First-principles data

With DFT (LDA), we obtain for a (11-20) slab of RuAgCu2 (~8 Å thick, outermost Ag replaced by Mg) a density of states within about 0.2 eV of the Fermi level of 0.805 states/eV per atom, a spin polarisation near the Fermi level of 0.79 % and a largest spin moment on one atom of 0.145 μB. With hybrid DFT (HSE06), we obtain for the (001) facet of CuIn4 (P4/nbm, No. 125) (film thickness 11.5 Å) (remark: doubtful: it includes the strain energy of another functional's geometry) a surface energy of 0.47 J/m².